First-principles data

[PBEsol] ordered Y3Sc0.5Ga0.5N4 [#10], -3% biaxial strain in the (001) plane: energy relative to the unstrained structure = 31.00 meV per atom, mean biaxial stress (tension positive) = -12.82 GPa
[PBEsol] Rb2S4Sn2Sr [#12], +2% biaxial strain in the (001) plane: energy relative to the unstrained structure = 3.569 meV per atom, mean biaxial stress (tension positive) = 0.971 GPa
[SevenNet-l3i5 (machine-learned potential)] ordered Hf0.5Ti0.5MoO5 [#2], +0.8% uniaxial strain along [001]: energy relative to the unstrained structure = 0.662 meV per atom, axial stress under uniaxial loading (tensile positive) = 1.615 GPa
[PET-OMAD-S (machine-learned potential)] HfMn4W [#216], +4.5% uniaxial strain along [111]: energy relative to the unstrained structure = 12.39 meV per atom, axial stress under uniaxial loading (tensile positive) = 7.094 GPa
[MACE-MPA-0 (machine-learned potential)] As3Ga6InN4 [#160], +1% biaxial strain in the (0001) plane: energy relative to the unstrained structure = 1.451 meV per atom, mean biaxial stress (tension positive) = 1.364 GPa
[PET-OMat-S (machine-learned potential)] Mn4Pt2CuAg [C222], +3% biaxial strain in the (001) plane: energy relative to the unstrained structure = 17.75 meV per atom, mean biaxial stress (tension positive) = 6.151 GPa
[PET-MAD-S 1.6 (machine-learned potential)] N7Ru3Ti2Zr2 [#160], -0.5% biaxial strain in the (0001) plane: energy relative to the unstrained structure = 0.771 meV per atom, mean biaxial stress (tension positive) = -2.498 GPa
[PET-OMAD-S (machine-learned potential)] SiTe2 [Pa-3], +1.6% uniaxial strain along [111], other dimensions held: energy relative to the unstrained structure = 1.027 meV per atom, axial stress under uniaxial loading (tensile positive) = 0.754 GPa
[PET-OMat-S (machine-learned potential)] BaCu2EuF2Se2 [#99], +2% biaxial strain in the (001) plane: energy relative to the unstrained structure = 3.989 meV per atom, mean biaxial stress (tension positive) = 1.590 GPa
[PET-OMat-S (machine-learned potential)] Sr2Cu2Al [R-3m], -1.2% biaxial strain in the (0001) plane: energy relative to the unstrained structure = 3.426 meV per atom, mean biaxial stress (tension positive) = -1.532 GPa
[PET-OMAD-S (machine-learned potential)] CGe3Si6 [#160], -1% biaxial strain in the (0001) plane: energy relative to the unstrained structure = 2.202 meV per atom, mean biaxial stress (tension positive) = -1.897 GPa
[MACE-MPA-0 (machine-learned potential)] GaLiRhZn [#6], +2.25% uniaxial strain along [001], other dimensions held: energy relative to the unstrained structure = 3.139 meV per atom, axial stress under uniaxial loading (tensile positive) = 3.011 GPa
[SevenNet-0 (machine-learned potential)] NiCu6Zn [P4/mmm], +0.75% biaxial strain in the (001) plane: energy relative to the unstrained structure = 0.418 meV per atom, mean biaxial stress (tension positive) = 0.726 GPa
[r²SCAN] SrAg2SnS3Se [P1], -1.5% uniaxial strain along [010]: energy relative to the unstrained structure = 0.727 meV per atom, axial stress under uniaxial loading (tensile positive) = -0.562 GPa
[optB86b-vdW] tetradymite-type Bi2SeTe2 [#166], +4.5% uniaxial strain along [11-20]: energy relative to the unstrained structure = 9.518 meV per atom, axial stress under uniaxial loading (tensile positive) = 2.052 GPa
[Tersoff (force field)] ordered Si0.5Ge0.5 [#187], -1.5% biaxial strain in the (10-10) plane: energy relative to the unstrained structure = 5.740 meV per atom, mean biaxial stress (tension positive) = -2.937 GPa
[EAM (force field)] AuCu2Pd3Pt2 [#12], +2.4% uniaxial strain along [010]: energy relative to the unstrained structure = 2.346 meV per atom, axial stress under uniaxial loading (tensile positive) = 2.270 GPa
[r2SCAN+SOC] AgGa5In [#123], +2.4% biaxial strain in the (110) plane (remark: doubtful): energy relative to the unstrained structure = -1.194 meV per atom
[MACE-MPA-0 (machine-learned potential)] Mg2Zn3S5 [Imm2], +1% uniaxial strain along [010], other dimensions held: energy relative to the unstrained structure = 0.714 meV per atom, axial stress under uniaxial loading (tensile positive) = 1.058 GPa
[HSEsol] In7GaP5Sb3 [R3m], +1.5% biaxial strain in the (0001) plane: energy relative to the unstrained structure = 5.020 meV per atom, mean biaxial stress (tension positive) = 1.904 GPa
[PET-OMat-S (machine-learned potential)] Co2Fe7 [#164], +1.5% biaxial strain in the (0001) plane: energy relative to the unstrained structure = 5.804 meV per atom, mean biaxial stress (tension positive) = 5.366 GPa
[MACE-MPA-0 (machine-learned potential)] ThCuPO [P4/nmm], -2% biaxial strain in the (110) plane: energy relative to the unstrained structure = 8.167 meV per atom, mean biaxial stress (tension positive) = -4.245 GPa
[r2SCAN+D3(BJ)] AuCl3 [#14], -0.5% uniaxial strain along [100]: energy relative to the unstrained structure = 0.050 meV per atom, axial stress under uniaxial loading (tensile positive) = -0.031 GPa
[GFN1-xTB (tight binding)] Pb3CdSeTe3 [Cm], +3% biaxial strain in the (001) plane: energy relative to the unstrained structure = 15.15 meV per atom, mean biaxial stress (tension positive) = 2.760 GPa
[PET-MAD-S 1.6 (machine-learned potential)] CN3Nb3Ti [#156], -2.4% uniaxial strain along [11-20]: energy relative to the unstrained structure = 4.932 meV per atom, axial stress under uniaxial loading (tensile positive) = -6.083 GPa
[MACE-MPA-0 (machine-learned potential)] Co2InMnN [#123], -0.8% uniaxial strain along [001]: energy relative to the unstrained structure = 0.568 meV per atom, axial stress under uniaxial loading (tensile positive) = -1.925 GPa
[TPSS] L10 IrTi, -2.4% uniaxial strain along [001], other dimensions held (remark: doubtful): energy relative to the unstrained structure = 11.79 meV per atom
[revTPSS] O7P2Si [#176], +2% biaxial strain in the (0001) plane, other dimensions held: energy relative to the unstrained structure = 3.402 meV per atom, mean biaxial stress (tension positive) = 2.944 GPa
[PBEsol] BiLuO4 [#14], -1% uniaxial strain along [001]: energy relative to the unstrained structure = 0.775 meV per atom, axial stress under uniaxial loading (tensile positive) = -1.921 GPa
[MACE-MPA-0 (machine-learned potential)] Cl2CrF4La [#139], +1% biaxial strain in the (001) plane: energy relative to the unstrained structure = 2.605 meV per atom, mean biaxial stress (tension positive) = 1.701 GPa
[PBEsol] kesterite-type Cu2Se4SnZn, -2% uniaxial strain along [100]: energy relative to the unstrained structure = 1.196 meV per atom, axial stress under uniaxial loading (tensile positive) = -0.809 GPa
[PET-OMAD-S (machine-learned potential)] In6N5As [P31m], -1.6% uniaxial strain along [11-20]: energy relative to the unstrained structure = 1.780 meV per atom, axial stress under uniaxial loading (tensile positive) = -2.019 GPa